First-principles data

With HSE06//r²SCAN+rVV10, we obtain for the reaction O(surface) + F2(g) → 2 F(surface) + 1/2 O2(g) on initially bare wurtzite ZnO(10-10) after substituting 2 F for each of 4.5 O per nm² (1.34 nm² slab cell) (remark: not checked against measurements) a mean energy change of the reaction on going from zero to this coverage of -4.64 eV.
Calculations on the reaction H2S(g) → S(surface) + H2(g) on S/NiAl(110) with 4.3 S atoms nm⁻² adsorbed on the originally clean surface (0.92 nm² slab cell) with r²SCAN+rVV10 (remark: this method missed its lab check) yield a mean energy change of the reaction on going from zero to this coverage of -1.80 eV.
With HSE06//r²SCAN+rVV10, we obtain for the reaction 1/2 N2(g) → N(surface) on Ge(100) slab with N surface coverage of 3.1 atoms per square nanometre, built from the bare p(2×2) surface with buckled dimers (1.28 nm² slab cell) (remark: r2SCAN+rVV10 missed its lab check on metals; a rebuilt layer, which a real surface needn't reach) a mean energy change of the reaction on going from zero to this coverage of 0.32 eV and a mean ΔE_rxn from 1.6 nm⁻² up to this coverage of 0.22 eV.
Calculations on the reaction OH(surface) + HCl(g) → Cl(surface) + H2O(g) on hydroxylated (111) surface of MgO bearing 13.1 bridging OH groups per nm², following replacement of 13.1 of these groups per nm² with chlorine (0.92 nm² slab cell) with HSE06//r²SCAN+rVV10 (remark: not checked against measurements; a rebuilt layer, which a real surface needn't reach) yield a mean energy change of the reaction on going from zero to this coverage of 0.27 eV and a mean ΔE_rxn from 9.8 nm⁻² up to this coverage of 0.10 eV.
Calculations on the reaction H(surface) + 1/2 Cl2(g) → Cl(surface) + 1/2 H2(g) on H-passivated Si(110) (one H per top Si atom) in which 0.8 H/nm² have been swapped for Cl (1.25 nm² slab cell) with HSE06//r²SCAN+rVV10 (remark: r2SCAN+rVV10 missed its lab check on metals) yield a mean energy change of the reaction on going from zero to this coverage of -1.59 eV.
Calculations on the reaction 1/2 N2(g) → N(surface) on initially unpassivated copper (111) surface with nitrogen adsorbed to an areal density of 1.5 atoms/nm² (0.66 nm² slab cell) with rev-vdW-DF2//r²SCAN+rVV10 (remark: r2SCAN+rVV10 missed its lab check) yield a mean energy change of the reaction on going from zero to this coverage of 1.41 eV.
With rev-vdW-DF2//r²SCAN+rVV10, we obtain for the reaction 1/2 Br2(g) → Br(surface) on initially bare Ru(0001), after adsorbing 11.9 Br per nm² (0.76 nm² cell) (remark: r2SCAN+rVV10 missed its lab check; a rebuilt layer, which a real surface needn't reach) a mean energy change of the reaction on going from zero to this coverage of -1.39 eV and a mean ΔE_rxn from 7.9 nm⁻² up to this coverage of -0.15 eV.
With HSE06//r²SCAN+rVV10, we obtain for the reaction OH(surface) + 1/2 Cl2(g) → Cl(surface) + 1/2 O2(g) + 1/2 H2(g) on hydroxylated α-Al2O3(0001) with 15.3 bridging OH/nm², after substitution of 0.7 OH/nm² by Cl (1.37 nm² slab cell) (remark: not checked against measurements) a mean energy change of the reaction on going from zero to this coverage of 1.96 eV.
With r²SCAN+rVV10, we obtain for the reaction HCl(g) → Cl(surface) + 1/2 H2(g) on initially bare InP(110), after adsorbing 8.2 Cl per nm² (1.47 nm² cell) (remark: this method missed its lab check on metals; a rebuilt layer, which a real surface needn't reach) a mean energy change of the reaction on going from zero to this coverage of -0.85 eV.
Calculations on the reaction HCl(g) → HCl(surface, split or whole) on hydroxylated β-Ga2O3(010) surface (initially 5.8 terminal OH nm⁻² and 5.8 bridging OH nm⁻²) at an adsorbed HCl coverage of 2.9 nm⁻² (1.37 nm² slab cell) with HSE06//r²SCAN+rVV10 (remark: not checked against measurements) yield a mean energy change of the reaction on going from zero to this coverage of -1.12 eV and a mean ΔE_rxn from 1.5 nm⁻² up to this coverage of -1.02 eV.
Calculations on the reaction 1/2 F2(g) → F(surface) on single-layer MoS2 with 5.7 adsorbed F atoms per nm² (1.40 nm² slab cell) with RPBE//r²SCAN+rVV10 (remark: not checked against measurements; a rebuilt layer, which a real surface needn't reach; its electronic state is in doubt) yield a mean energy change of the reaction on going from zero to this coverage of -1.66 eV and a mean ΔE_rxn from 2.9 nm⁻² up to this coverage of -2.15 eV.
With RPBE//r²SCAN+rVV10, we obtain for the reaction Cl(g) → Cl(surface) on Cl/RuAl(110) with 12.0 Cl atoms nm⁻² adsorbed on the originally clean surface (1.00 nm² slab cell) (remark: r2SCAN+rVV10 missed its lab check; a rebuilt layer, which a real surface needn't reach; r2SCAN+rVV10's magnetism here may be an artefact) a mean energy change of the reaction on going from zero to this coverage of -2.76 eV.
With HSE06//r²SCAN+rVV10, we obtain for the reaction O(surface) + Br2(g) → 2 Br(surface) + 1/2 O2(g) on Br-substituted m-ZrO2(-111), initially bare, with 3.0 O per nm² removed and 2 Br added for each (1.33 nm² slab cell) (remark: not checked against measurements) a mean energy change of the reaction on going from zero to this coverage of 0.02 eV.
With RPBE//r²SCAN+rVV10, we obtain for the reaction OH(surface) + HF(g) → F(surface) + H2O(g) on α-quartz SiO2(0001) surface bearing 9.7 geminal silanols per nm², with 3.5 OH per nm² then replaced by F (1.44 nm² slab cell) (remark: not checked against measurements) a mean energy change of the reaction on going from zero to this coverage of -0.28 eV and a mean ΔE_rxn from 0.7 nm⁻² up to this coverage of -0.30 eV.
Calculations on the reaction NH2(surface) + 1/2 Br2(g) → Br(surface) + 1/2 N2(g) + H2(g) on slab of AlN(0001) passivated with NH2 on ¾ of its uppermost Al atoms and NH3 on the remaining ¼, after one-for-one replacement of NH2 by Br to a coverage of 1.0 Br/nm² (1.00 nm² slab cell) with RPBE//r²SCAN+rVV10 (remark: not checked against measurements; the polar slab has an unscreened field) yield a mean energy change of the reaction on going from zero to this coverage of -0.45 eV.
With RPBE//r²SCAN+rVV10, we obtain for the reaction H(g) → H(surface) on initially bare W(110), after adsorbing 28.3 H per nm² (0.85 nm² cell) (remark: r2SCAN+rVV10 missed its lab check) a mean energy change of the reaction on going from zero to this coverage of -2.49 eV.